Simulation summary

## the aqueous conversion of [Co(C2H4NO2)(H2O)4]⁺ (octahedral, quartet, ligand bound by 1 amine N and 1 carboxyl O) to [Co(C2H4NO2)(H2O)5]⁺ (octahedral, quartet, ligand bound by 1 carboxyl O), balanced by liquid water; ligand, in any protonation state: glycinate
ωB97M-V/SMD//B3LYP-D4 with no outer waters results
remark: not checked against measurements
standard free energy change ΔG° at 25 °C: 40.9 kJ/mol